According to r²SCAN with HSE06 band edges, an interstitial hydrogen atom in Y3ScO6 (No. 36) (in the growth limit that most favours this defect) has a formation energy (E_F = E_g/2) of 0.91 eV.